First-principles data

SrMnCO2 in Pmmm, +2% uniaxial strain along [100], other dimensions held
functional: DFT (PBEsol)
mean density of states in a window of roughly ±0.4 eV centred on E_F: 0.390 states/eV per atom
max. atomic spin moment m_s: 2.001 μ_B
strain energy: 4.331 meV/atom
uniaxial stress (tension positive): 6.120 GPa

Si2C in Fd-3m, #227
functional: PET-OMat-S (machine-learned potential)
bulk modulus B: 101 GPa

SnSSe in P-3m1
functional: PBE+D3(BJ)
Voigt–Reuss–Hill shear modulus: 21.26 GPa
Hill Young's modulus E_H: 52.98 GPa
C11: 113.1 GPa
C12: 30.97 GPa
C13: 15.41 GPa

ScInNb2S4Se4, two-dimensional (2D) nanosheet, +2% in-plane biaxial strain
functional: DFT (PBE)
mean nearest-neighbour (NN) spacing: 2.502 Å
distance between the outermost atomic planes: 3.074 Å
distance from sulfur to the closest atom in its first coordination shell: 2.343 Å
longest S bond length in the first coordination shell: 2.783 Å